Computed values

HSE06 predicts that the (110) surface of Mg₅Sc₄ (No. 139) (thickness t = 13.3 Å) has a density of states within about 0.2 eV of the Fermi level of 0.795 states/eV per atom.
r2SCAN predicts that neutral La_Sc (site 1 of 2) in LaLuSc₂Se₆ (No. 156) (pure-element reservoirs, 30-atom supercell) (remark: doubtful: it includes the strain energy of another functional's geometry) has a defect formation energy of -0.88 eV.
HSE06 gives the (101̄1) surface of Sn₄Bi₂P (No. 166) (thickness t = 11.0 Å) (remark: doubtful: it includes the strain energy of another functional's geometry) a surface energy of 0.38 J/m².
r2SCAN+D3(BJ) predicts that the (010) surface of CdSiPAs (Cc) (12.2 Å film) (remark: doubtful: it includes the strain energy of another functional's geometry) has a surface energy of 0.87 J/m².
PBEsol gives the (110) surface of YSc₂CuAl₃Ge₂ (No. 38) (thickness t = 7.6 Å) a surface energy of 1.74 J/m².
PET-MAD-S 1.6 (machine-learned potential) predicts that In8N4P2SbAs (P1) has a volume of 21.5 Å³ per atom.
r2SCAN gives neutral Oᵢ in ScRuGa₅ (No. 123) (28-atom simulation cell) a density of states within about 0.4 eV of the Fermi level of 0.335 states/eV per atom.
HSE06 gives the (110) surface of Ta₈Sn (No. 139) (thickness t = 6.9 Å) a work function of 4.89 eV.
r2SCAN+rVV10 predicts that neutral Va_Y (site 2 of 2) in Y₆As₅S (No. 12) (pure-element reservoirs, 36-atom supercell) (remark: doubtful: it includes the strain energy of another functional's geometry) has a defect formation energy of 5.07 eV.
SevenNet-l3i5 (machine-learned potential) gives Co₂Cu₂Al (No. 139) (remark: doubtful: it relaxed to a cell whose proportions differ from the given one's by over 8%) a bulk modulus of 166 GPa.
PBEsol+SOC predicts that a (111) film of Pt (about 9 Å thick, with Co for the outermost Pt) has a net moment of 1.14 μB per atom.
LDA predicts that neutral Hᵢ in IrZnGa₄ (No. 140) (pure-element reservoirs, 24-atom supercell) (remark: doubtful: it includes the strain energy of another functional's geometry) has a defect formation energy of 0.05 eV.